First-principles data

1. Ba3LaInSe6 (space group R-3c), at 300 K: r2SCAN+rVV10 frequency below which heat is carried in 100 nm grains (50%) 42 cm-1, frequency below which heat is carried in 100 nm grains (90%) 122 cm-1
2. Al4GeO8 (space group C2/m), at 600 K: r²SCAN median speed (heat carriers along the worst direction) 3.1 km/s, median lifetime (heat carriers along the worst direction) 5.4 ps
3. Na2PdC2 (space group #164): r2SCAN with spin–orbit coupling (remark: The undoped crystal's own electrons and holes change the coefficient by 10 μV/K or more up to 10¹⁹ per cm³ at 900 K, and the second set's often at heavier doping and lower temperature too. Those values hang on the gap, and on giving electrons and holes the same relaxation time. r2SCAN usually makes a gap too narrow. HSE06 gives these bands a gap of 1.49 eV) undoped carriers of each sign (600 K) 1.5e+16 per cm³, undoped carriers of each sign (900 K) 6.2e+17 per cm³
4. Th2Re2Si2C (space group #12), conduction-band electrons: r2SCAN with spin–orbit coupling (remark: The undoped crystal's own electrons and holes change the coefficient by 10 μV/K or more up to 10²¹ per cm³ at 300 K, up to 10²¹ at 600 K and up to 10²¹ at 900 K, and the second set's often at heavier doping and lower temperature too. Those values hang on the overlap, and on giving electrons and holes the same relaxation time. r2SCAN can close a real gap. HSE06 gives these bands no gap) Seebeck coefficient at 600 K (doping 1e+18 per cm³) -9 μV/K, Seebeck coefficient at 600 K (doping 1e+19 per cm³) -9 μV/K, Seebeck coefficient at 600 K (doping 1e+20 per cm³) -12 μV/K, Seebeck coefficient at 600 K (doping 1e+21 per cm³) -32 μV/K